Computed values

tetragonal Zr4Fe4Si7 (I4/mmm, tetragonal), (110) slab, outermost layer a half-occupied layer of Si, subsurface a half-occupied layer of Fe, a half-occupied layer of Si and 2 Si / r2SCAN / outward shift δz of outer Si atoms with respect to mid-slab -0.11 angstrom
hcp magnesium (P6_3/mmc, hexagonal), (10-10) slab, outermost layer Mg, subsurface Mg / r2SCAN / outward shift δz of outer Mg atoms with respect to mid-slab -0.12 angstrom